We ran r²SCAN+rVV10//rev-vdW-DF2 on Si-terminated hexagonal MoSi$_{2}$(10-11) with adsorbed MoO$_{2}$Br (remark: the same calculation in rev-vdW-DF2 missed its lab check on binding energies) and found that its harmonic Gibbs free energy of adsorption at 10 Pa and 200 °C is -3.65 eV, its harmonic Gibbs free energy of adsorption at 10 Pa and 300 °C is -3.34 eV and its harmonic Gibbs free energy of adsorption at 10 Pa and 400 °C is -3.04 eV.

We ran rev-vdW-DF2 on SiH$_{3}$OC(CH$_{3}$)(CHC(CH$_{3}$)(O)) on the (10-11) surface of ruthenium (remark: this method missed its lab check on binding energies; a lower, chelated state may have been missed; some starts fell apart, so it may be short-lived) and found that its harmonic Gibbs free energy of adsorption at 10 Pa and 200 °C is 0.18 eV, its harmonic Gibbs free energy of adsorption at 10 Pa and 300 °C is 0.46 eV and its harmonic Gibbs free energy of adsorption at 10 Pa and 400 °C is 0.73 eV.

When Si$_{2}$H$_{6}$* on Mo(111) is calculated with optB88-vdW//rev-vdW-DF2 (remark: the same calculation in rev-vdW-DF2 missed its lab check on binding energies; some starts fell apart, so it may be short-lived), the harmonic Gibbs free energy of adsorption at 10 Pa and 200 °C is -0.68 eV, the harmonic Gibbs free energy of adsorption at 10 Pa and 300 °C is -0.42 eV and the harmonic Gibbs free energy of adsorption at 10 Pa and 400 °C is -0.16 eV.